hydroxylated alpha-Al2O3 (0001) surface with 15.3 bridging OH groups per square nanometre, reaction O-Co(C5H5)* + H2O → O-Co(OH)* + CpH (co-reactant's ligand exchange; following O-H* + CoCp2 → O-Co(C5H5)* + CpH; the grafted Co is bonded to one O and two OH of the surface), 1.37 nm² cell
functional: transition-state theory on r²SCAN+rVV10
remark: this method missed its lab check on barriers; a higher saddle may lie on the way; the products lie above the transition state; the reference surface isn't in its lowest form; the reference surface relaxed to a lower form; the surface rearranged as it relaxed
log10 r (r in s⁻¹ per free site), from the gas phase at 1 Torr and 100 °C: -4.1
log10 r (r in s⁻¹ per free site), from the gas phase at 1 Torr and 200 °C: -2.8
log10 r (r in s⁻¹ per free site), from the gas phase at 1 Torr and 300 °C: -2.0
log10 r (r in s⁻¹ per free site), from the gas phase at 1 Torr and 400 °C: -1.4
common logarithm of the rate constant in s⁻¹ for the adsorbed reactant to cross the barrier at 100 °C: -2.3
common logarithm of the rate constant in s⁻¹ for the adsorbed reactant to cross the barrier at 200 °C: 0.8

Si0.5Ge0.5(100), with OH on each dimer's Si and H on its Ge, on alternate sides of the row, etch step (*GeH)(*Si)2Si(OH) + HBr(g) → (*GeH)(*Si)2SiBr + H2O(g) (HBr replacing OH), at the Si that starts bonded to O at 1.66, Si at 2.35, Si at 2.36 and Ge at 2.47 Å, whose 1.66 Å bond breaks, 1.22 nm² cell
functional: rev-vdW-DF2//r²SCAN+rVV10
remark: r2SCAN+rVV10 missed its lab check on barriers; one random arrangement of the alloy
forward barrier from the adsorbed state: 0.55 eV
transition-state energy relative to the separated reactants: 0.10 eV
backward activation energy E_a,b (adsorbed products as reference): 0.82 eV

antimony grain-boundary diffusion along the CSL Σ5 (210)[001] symmetric tilt boundary in face-centred cubic rhodium
functional: r2SCAN
remark: this method missed its lab check
vacancy-mediated migration barrier of substitutional Sb on Rh sites along [001], as an Sb–vacancy pair: 1.48 eV
vacancy-mediated migration barrier of substitutional Sb on Rh sites along [1-20], as an Sb–vacancy pair: 2.08 eV
antimony interstitial or interstitialcy migration barrier in the [001] direction: 1.16 eV
antimony interstitial or interstitialcy migration barrier in the [1-20] direction: 1.74 eV

α-cristobalite SiO2(101) with a single-silanol density of 4.9 nm⁻², band of the bend of CH bonded to two C and Hf (the 2nd highest in wavenumber of 6 such; 2 modes per cell) at the reacting site after the step O-H* + HfCp2Me2 → O-Hf(C5H5)2Me* + CH4, 1.6 nm² cell
functional: rev-vdW-DF2
remark: such values missed their lab check in r2SCAN+rVV10; the product may have lower forms
intensity-weighted band centre (harmonic): 1242 cm⁻¹

monoclinic HfO2(-111), starting from the bare surface, with 2 Cl put in place of O at 3.1 per nm², recoil ejection of Hf from the surface, kick along the outward normal to the Hf atom, which has 5 Hf-O and 1 Hf-Cl bonds to the surface and lies 2.63 Å below the highest atom, 1.31 nm² cell at 0 K, one trajectory after a recoil of 22.56 eV
functional: r²SCAN molecular dynamics
remark: may be off, as the trajectory didn't conserve energy well
potential energy change ΔV at 109.86 fs along the trajectory: 14.36 eV
potential energy change ΔV at 137.34 fs along the trajectory: 15.04 eV
potential energy change ΔV at 183.61 fs along the trajectory: 15.72 eV
potential energy change ΔV at 259.21 fs along the trajectory: 15.42 eV
potential energy change ΔV at 321.28 fs along the trajectory: 15.70 eV
potential energy change ΔV at 391.73 fs along the trajectory: 16.07 eV

niobium diboride (NbB2) in P6/mmm, vacancy-mediated migration of palladium, on Nb's site, paired with a vacancy of Nb
functional: RPBE on r²SCAN geometries
remark: not checked against measurements
solute–vacancy binding energy (positive = attractive): 0.13 eV

a bilayer of MoSiGeN4 (N-Si-N-Mo-N-Ge-N from the bottom) on MoSi2N4 with its upper layer shifted 1/6 of the cell's long diagonal from AbBcBbA AbBcBbA stacking, sites lettered from the bottom, anions in capitals, strained to a common lattice, AbBcBbA BcCaCcB is at 1/3
functional: r²SCAN+rVV10
remark: not checked against measurements
E_rel vs. AbBcBbA BcCaCcB stacking: 39.86 meV per unit cell
interlayer spacing d (between the facing atomic planes): 3.257 Å
potential step (top vacuum minus bottom vacuum): -554.1 mV

C diffusion along the coincidence interface of Mo(110) with Si-terminated 3C-SiC(111), matched at 6:5 surface cells, rotated by 19.5°, SiC strained by 2.3% and 0.2%
functional: RPBE
remark: the same calculation in r2SCAN missed its lab check; an idealized interface
total activation energy for diffusion along [-111]: 1.16 eV
total activation energy for diffusion along [1-12]: 1.68 eV
activation energy in the easiest direction minus the bulk value: -0.08 eV
activation energy of the triple product sδD_gb minus that of bulk diffusion (easiest direction): -1.49 eV

bare NiO(100) surface, ligand transfer O* + SOCl2 → O-SOCl* + Cl*, which hands Cl to a top Ni atom (originally bonded to 5 O), 1.38 nm² cell
functional: RPBE//r²SCAN+rVV10
remark: not checked against measurements; a higher saddle may lie on the way; a surface atom is also pulled from its site; the saddle covers only a later part of the step; the saddle may be that of another motion
activation energy E_a, referenced to the adsorbed state: 0.56 eV

amorphous InGaZnO_x (In/Ga/Zn molar ratio 4/1/1), O atom (bonded to 3 In; 3.79 Å from the defect) at an O vacancy holding one H (charge +1; as H on metal; the missing O was bonded to 3 In; nearest metals In at 2.1 Å, In at 2.2 Å, In at 2.9 Å, In at 3.7 Å and In at 3.7 Å)
functional: HSE06 on r²SCAN geometries
remark: such values missed their lab check; a learned potential made the glass
NQCC C_Q for ¹⁷O: 5.75 MHz

cleavage of SiH2I2* into SiHI2* and H* on the (111) face of Ni/Si-terminated NiSi predosed with 1.3 iPr-amd per square nanometre, 1.54 nm² cell, iPr-amd: N,N'-diisopropylacetamidinate
functional: optB88-vdW//rev-vdW-DF2
remark: not checked against measurements; an adsorbed state may be short-lived
ΔE_r (each adsorbed species calculated separately): -1.06 eV

Ni(tmeda)Cl adsorbed on Al-terminated Ni2Al3(10-11), tmeda: tetramethylethylenediamine
functional: RPBE//rev-vdW-DF2
remark: the same calculation in rev-vdW-DF2 missed its lab check
E_f [Ni(s)/CH4(g)/NH3(g)/HCl(g)/H2(g) references]: 4.70 eV

wurtzite aluminium nitride in P6_3mc, scandium–vacancy defect pair (Sc_Al–V_Al), charge -1, spin 1, about Cs symmetry, nucleus: N with 4 Al at 1.88 to 1.90 Å, 2.9 Å from the atom with the most spin, mean of 2 alike
functional: DD-PBE0 on HSE06 geometries
¹⁴N Fermi contact hyperfine constant: 1.80 MHz
nitrogen-14 anisotropic hyperfine parameter (A∥ − a)/2: 1.04 MHz
e²Qq/h (¹⁴N): -0.04 MHz
site spin magnetisation (Voronoi-cell integration): 0.034 electrons

bare diamond(100), with symmetric dimers (2×1), O atom (bonded to H and C) of intact adsorbed acetic acid, coverage 0.99 per nm²
functional: PBEsol ΔSCF on r²SCAN+rVV10 geometries
remark: not checked against measurements; a lower magnetic state wasn't used; at best metastable, as a reacted form is lower
O 1s binding energy shift relative to O bonded to H and C in gas-phase AcOH: -2.44 eV

elementary step RhCl(CO)2(ads) → RhCl(CO)(ads) + CO(ads) on MnP-structured RhSi(011) (cell axes b < a < c) terminated by Si, at Si precoverage of 12.6 nm⁻², 1.58 nm² cell
functional: harmonic transition-state theory on RPBE//rev-vdW-DF2
remark: the surface itself rearranges; an adsorbed state may be short-lived; it may split as it lands; the search may have missed a lower arrangement of the layer; only an estimate, as no saddle converged; may be too fast, as any rise to the separated fragments isn't counted
log10 of the forward rate constant in s⁻¹ at 200 °C: 3.8
log10 of the forward rate constant in s⁻¹ at 300 °C: 5.6
log10 of the forward rate constant in s⁻¹ at 400 °C: 6.8

amorphous InGaZnO_x (In/Ga/Zn molar ratio 2/2/1), O atom (neighbours Ga at 1.95 Å (which has 5 O), Ga at 2.05 Å (5 O), In at 2.19 Å (5 O), In at 2.29 Å (6 O)), defect-free, quenched sample 7, 1 eV broadening, energy scale calibrated to ZnO's measured peak
functional: LAK with a full core hole on r²SCAN geometries
remark: not checked against measurements; a learned potential made the glass
oxygen K-edge photoabsorption cross section at peak 1 of 3: 1.23 Mb
oxygen K-edge photoabsorption cross section at peak 2 of 3: 0.68 Mb
O K-edge NEXAFS cross section at the 3rd of 3 maxima: 0.59 Mb

first intermediate in the aqueous cleavage of the B-N bond of B(OH)2-NHBH2 (a cluster model of boron nitride) by water, 3 further explicit waters, in pure water, associative path; at this point: adduct
functional: B3LYP-D4/C-PCM
remark: a structure keeps a stray imaginary mode
internuclear distance of the scissile B–N bond to the leaving group: 1.516 Å

amorphous In-Ga-Zn oxide (In:Ga:Zn = 1:1:4), Zn atom (neighbours O at 1.92, 2.02 and 2.14 Å; H at 1.60 Å; nearest metal Zn at 2.99 Å; 1.6 Å from the defect) at an O vacancy holding one H (charge 0; as H on metal; the missing O was bonded to 1 Ga and 2 Zn; nearest metals Zn at 1.7 Å, Ga at 1.8 Å, Zn at 2.1 Å, Zn at 3.1 Å and Zn at 3.2 Å)
functional: r2SCAN
remark: a learned potential made the glass; it may ionize in a larger cell; this form is never the stable one in HSE06
integrated s spin density within the atom's PAW sphere: 0.009 electrons
p-projected spin density integrated over the atomic PAW sphere: 0.014 electrons
d spin density integrated over the atom's PAW sphere: 0.008 electrons

distorted cubic TaN(100) without adsorbates, F atom (in C4F2; bonded to C; one of 2 alike) of reacted hexafluorobutadiene (split into C4F2 (on N and Ta) and 4 × F (on Ta)), coverage 0.65 per nm²
functional: r²SCAN ΔSCF on r²SCAN+rVV10 geometries
remark: not checked against measurements; the thin slab distorts; the surface is metastable, as it has a lower form; the slab is probably too thin, so it may be 0.4 eV off; other products may be lower
core-level F 1s binding-energy shift (relative to F bonded to C in gaseous C4F6, a weighted mean over 6 such atoms, after adding the adsorbate-free surface's work function): -4.50 eV
initial-state part of the F 1s shift (relative to F bonded to C in gaseous C4F6, a weighted mean over 6 such atoms, after adding the adsorbate-free surface's work function): -1.78 eV
final-state (screening) part of the F 1s shift (relative to F bonded to C in gaseous C4F6, a weighted mean over 6 such atoms, after adding the adsorbate-free surface's work function): -2.72 eV

HCOOH(ads) → COOH(ads) + H(ads) on Ru(0001) at an O precoverage of 5.9 nm⁻², 1.02 nm² cell
functional: harmonic transition-state theory on RPBE//rev-vdW-DF2
remark: the barrier may be too high, as the path starts above the reactants' lowest state; any barrier to entering the layer is left out
common logarithm of the reaction probability per surface collision from the gas phase at 300 °C, layer blocking not included: -11.6

Si(100)-(2×1) with every dimer capped by one OH and one H, the OH groups aligned on one side of the row, P atom (in Cl2P; bonded to 2 Cl, and to Si of the surface) of reacted PCl3 (split into Cl2P (on Si) and Cl (on Si)), coverage 0.85 per nm²
functional: HSE06 ΔSCF on r²SCAN+rVV10 geometries
remark: not checked against measurements; the surface is metastable, as it has a lower form; other products may be lower; less sure, as electrons probably drifted into a level that the hole pulls down
phosphorus 2p3/2 core-electron binding energy shift (ΔCEBE) from P bonded to 3 Cl in gaseous PCl3: -3.82 eV

interstitial Cl in a stack of amorphous Al2O3 between Ru(0001) electrodes, 2.0 Å from the electrode's outer plane at interface 1, 10.5×10¹³ per cm²
functional: HSE06
remark: one site in one model; run without spin; only its sign was checked against measurements
electron Schottky barrier shift (positive if the effective work function rises): 0.00 eV

solid C15H30N3S6Sb (SMILES CCN(CC)C(=S)[S][Sb]([S]C(=S)N(CC)CC)[S]C(=S)N(CC)CC), molecular crystal, space group P21/c, 4 formula units per primitive cell, an ordered model of a disordered crystal
functional: r²SCAN+rVV10//rev-vdW-DF2
remark: the same calculation in rev-vdW-DF2 missed its lab check on differences between like compounds
Δ_subH at 298 K: 196.4 kJ/mol

tetragonal rutile tin(IV) oxide, sulfur replacing oxygen, net spin 0 μB at charge +6 and 1 μB at charge +5, in a metastable form at charge +5
functional: HSE06
remark: it has rearranged away from the named sites; one charge is never the lowest (negative U); the same atoms are lower as another defect; an unsure charge correction; from an extrapolated curve; such values missed their lab check
Franck–Condon relaxation energy in charge state +5 after a vertical transition from charge state +6: 2.22 eV

GeS2 (amorphous), reaction Ge-S + HBr → Ge-Br + H-S of one molecule with one Ge-S bond, at one 2.14 Å bond picked for a low product, with the attacked Ge bonded to 3 S, and the leaving S to 2 Ge at an angle of 104° to the bond
functional: PBE0-D3(BJ) on r²SCAN+rVV10 geometries
remark: the same calculation in r2SCAN+rVV10 missed its lab check on reaction energies; a learned potential made the glass; the molecule splits at another bond first; the attacked bond doesn't fully break
ΔE_r with respect to the isolated gas molecule and the empty glass host (exothermic if < 0): -1.17 eV

zirconium trialuminide (Al3Zr) in I4/mmm, freestanding 0.96-nm-diameter nanowire oriented along the [110] direction, D023 structure, 24 atoms per repeat, as Al18Zr6
functional: PBEsol on rescaled r²SCAN geometries
remark: this method missed its lab check on elements' work functions
work function Φ: 4.06 eV

the reaction AlCpCl2* → AlCl2* + (Cp)* on Al/Ru-terminated RuAl(110)
functional: harmonic transition-state theory on RPBE//rev-vdW-DF2
remark: an adsorbate's ring lies on the surface, and has nearly left its metal
log10 of the forward rate constant in s⁻¹ at 200 °C: 10.1
log10 of the forward rate constant in s⁻¹ at 300 °C: 10.8
log10 of the forward rate constant in s⁻¹ at 400 °C: 11.2

the second transition state in the aqueous cleavage of the In-N bond of InCl2(H2O)-NHIn(OH)2(H2O) (a cluster model of InN) by F⁻, 3 further explicit waters, etchant at 1 mol/L, a path on which the metal first binds the new group; at this point: In-N breaks
functional: ωB97M-V/SMD//B3LYP-D4
Wiberg index of the scissile In–N bond to the leaving group: 0.10
IAO net charge q(In) of the central atom: 1.32 e
IAO atomic charge on the departing N atom: -1.03 e

β-gallium sesquioxide in C2/m, magnesium–zinc defect pair (Mg_Ga–Zn_Ga), charge -1, spin 1/2, on the Ga site with 4 O at a mean 1.84 Å and the Ga site with 6 O at a mean 2.00 Å, about C1 symmetry, nucleus: O with 3 Ga at 1.86 to 1.99 Å, 2.53 Å from the atom with the most spin
functional: DD-PBE0 on HSE06 geometries
a_iso(¹⁷O): -30.2 MHz
anisotropic ¹⁷O hyperfine coupling constant b (A∥ = a + 2b): -20.6 MHz
quadrupolar coupling constant χ of oxygen-17: 3.69 MHz
site spin magnetisation (Voronoi-cell integration): 0.116 electrons

La-doped, O-deficient tetragonal Hf0.5Zr0.5O2 (P42/nmc) with La on 12.5% of cation sites and compensating vacancies on 3.12% of O sites, clamped to the polar phase's (111) plane at -2% biaxial strain, in its own lowest orientation, one quasi-random Hf14Zr14La4O62 cell
functional: PBEsol
remark: the same calculation in r2SCAN+rVV10 missed its lab check; the tetragonal cell is distorted, and is tetragonal only on average
energy relative to the antipolar Pbca film: -38.6 meV per formula unit

InGaZnO4 (R3m) containing 1.4×10²¹ cm⁻³ of Re_Zn defects (11.1% of Zn sites), crystal with Ga and Zn in separate layers, periodic array of neutral dopants, at the undoped r2SCAN lattice, site symmetry 1, no spin-orbit coupling
functional: TASK on r²SCAN geometries
remark: not checked against measurements; another form is close in energy, and other methods may prefer it
calculated average energy of the next-to-lowest majority-spin dopant-induced band in the gap, from the valence band edge: 1.27 eV
calculated minimum energy of the second-lowest majority-spin defect band within the gap, measured from the valence-band edge: 1.26 eV
calculated top of the second-lowest majority-spin impurity band in the band gap, measured from the valence-band maximum: 1.29 eV
occupation fraction of the 2nd-lowest majority-spin gap-state band: 100 %
Re-projected weight of the second-lowest majority-spin impurity band within the bandgap: 65 %
percentage of the second-lowest-energy majority-spin dopant-induced gap band residing on atoms next to rhenium: 22 %

α-germanium, bismuth–carbon defect pair (Bi_Ge–C_Ge), at the measured lattice, charge 0, spin 1/2, about C3v symmetry, nucleus: Bi with 1 C at 2.56 Å and 3 Ge at 2.71 to 2.72 Å, part of the defect, 2.56 Å from the atom with the most spin
functional: HSE06
remark: the isotropic part lacks core polarization
smallest-magnitude principal value of the ²⁰⁹Bi hyperfine tensor: 7664 MHz
²⁰⁹Bi hyperfine coupling, principal component of middle absolute value: 7688 MHz
²⁰⁹Bi hyperfine tensor eigenvalue largest in magnitude: 7688 MHz